Se3 Sn2 Te1 [#187] was studied in rVV10 (remark: without LO-TO splitting), where its ω_max(Γ) equals 170 cm⁻¹. Within N12, Ca1 Ge2 O7 Zr1 [#5] (remark: doubtful: it includes the strain energy of another functional's geometry) is found to have an enthalpy of formation of -2.5 eV per atom. Within PBEsol, Al1 Rh1 Ti1 [#194] (remark: without LO-TO splitting) is found to have an ω_max(Γ) of 337 cm⁻¹. Si3C [Imm2] (-4.5% biaxial strain in the (001) plane) was studied in Tersoff (force field) (remark: without LO-TO splitting), where its ω_max(Γ) equals 1468 cm⁻¹. Ta1 Ti1 W8 [#2] was studied in LDA (VWN) (remark: doubtful: it includes the strain energy of another functional's geometry), where its mixing energy relative to TiW4 and TaW4 in the C2/m structure equals -4.428 meV per atom. Within WC, HfHgCu4 [F-43m] is found to have a bulk modulus of 186 GPa. Ga1 Pd1 Y2 [#123] was studied in PBEsol, where its lowest ω_opt(Γ) (< 0 if imaginary) equals 81.84 cm⁻¹. Ca3 O8 Sn2 Sr1 [#6] was studied in r2SCAN, where its maximum phonon frequency at Γ (simulation cell) equals 616.9 cm⁻¹ and its mixing energy relative to Ca2SnO4 and Sr2SnO4 in the Pbam structure equals 6.891 meV per atom. Hg3ZnSe4 [R3m] (+2% biaxial strain in the (11-20) plane) was studied in Stillinger-Weber (force field), where its average volume per atom equals 27 Å³/atom. Mg1 Nb1 Ti2 [#123] (cell parameters taken from Ti2NbIn) was studied in optB88-vdW, where its calculated bandgap equals 0.0 eV. Within LDA, CdTiTeO6 [P312] is found to have an orientationally averaged electronic relative permittivity εr,∞ of 4.931, a direction-averaged n(0) of 2.221 and a birefringence (ne − no) of -0.318. TlPbBr3 [R3c] was studied in SevenNet-l3i5 (machine-learned potential), where its enthalpy of formation equals -1.0 eV per atom. Within optB86b-vdW, Zr2VTa [R-3m] (remark: not the ground state) is found to have an average DOS within approximately ±0.4 eV of the Fermi level of 1.628 states/eV per atom and a largest local spin magnetic moment μ_spin of 1.490 μ_B. Within r2SCAN+D3(BJ), NbRh2Cu [Fm-3m] is found to have an enthalpy of formation of -0.4 eV per atom. Within HSE06+D3, Cd2Ga2S5 [P-3m1] (on the lattice of Mg2Ga2S5) is found to have a ⟨dNN⟩ of 2.353 Å and a Cd-site bond length averaged over the 6 nearest neighbours of 2.627 Å. Au2 Mg1 Sn1 Te4 [#82] (cell parameters taken from MgAg2SnTe4) was studied in r2SCAN, where its calculated bandgap equals 0.0 eV.